| Compound | Symmetry | Case | Theory | Remark | Result |
|---|---|---|---|---|---|
| γ′-NbCo3 | - | - | DFT (PBEsol) | - | near-Fermi-level density of states (DOS, window half-width ≈ 0.4 eV) 1.037 states/eV per atom |
| Ta2NbC3 | No. 12 | point defect B(C) (site 2 of 2), 1 in 15 | DFT (PBEsol) | - | near-Fermi-level density of states (DOS, window half-width ≈ 0.4 eV) 0.327 states/eV per atom |
| HfTiNbN3 | C2 | - | DFT (PBEsol) | - | near-Fermi-level density of states (DOS, window half-width ≈ 0.4 eV) 0.376 states/eV per atom |
| NbWMo2S8 | P3m1 | - | rev-vdW-DF2 | doubtful | near-Fermi-level density of states (DOS, window half-width ≈ 0.4 eV) 0.188 states/eV per atom |
| Ru2Al3 | I4/mmm | - | DFT (PBE) | - | near-Fermi-level density of states (DOS, window half-width ≈ 0.4 eV) 0.328 states/eV per atom |
| MgTiCu2 | P4/mmm | Ta substituting for Ti, 12.5% Ta | DFT (PBE) | - | near-Fermi-level density of states (DOS, window half-width ≈ 0.4 eV) 0.696 states/eV per atom; near-E_F spin polarization 8.56 %; M_tot per cell 3.771 μ_B; maximum spin magnetic moment on a single atom 0.375 μ_B |
| MgCu2ZrC2 | No. 123 | - | DFT (PBEsol) | - | near-Fermi-level density of states (DOS, window half-width ≈ 0.4 eV) 0.475 states/eV per atom |
| HfZrTiN3 | No. 107 | point defect Vac(Zr) (q = 0), 30-atom cell | DFT (PBE) | - | near-Fermi-level density of states (DOS, window half-width ≈ 0.4 eV) 0.299 states/eV per atom |
| ordered Ge0.9Sn0.1 | No. 160 | - | r2SCAN meta-GGA | - | near-Fermi-level density of states (DOS, window half-width ≈ 0.4 eV) 0.036 states/eV per atom |
| delta-WN | P-6m2 | - | DFT (PBEsol) | - | near-Fermi-level density of states (DOS, window half-width ≈ 0.4 eV) 0.515 states/eV per atom |
| BaNbO3 | P63/mmc | neutral Ba vacancy (site 1 of 2), 30-atom cell | DFT-LDA | - | near-Fermi-level density of states (DOS, window half-width ≈ 0.4 eV) 0.249 states/eV per atom |
| Au2ZnSiO4 | No. 164 | point defect Vac(O) (q = 0) (3-fold site), 32-atom cell | r2SCAN+D4 | doubtful | near-Fermi-level density of states (DOS, window half-width ≈ 0.4 eV) 0.546 states/eV per atom |